With r²SCAN+rVV10, we obtain for V2CS2 (#164) a theoretical band gap of 0.0 eV.

Calculations on La2Pd2Cd (P4/mbm) with r²SCAN+rVV10 yield a ΔHf of -0.8 eV atom⁻¹.